[r2SCAN] Fe6WO12 (R-3), (0001) surface: surface energy γ = 0.60 J m-2
[r2SCAN] Mn2 Na3 P3 (P2₁/m, monoclinic): V/N = 20.8 A^3/atom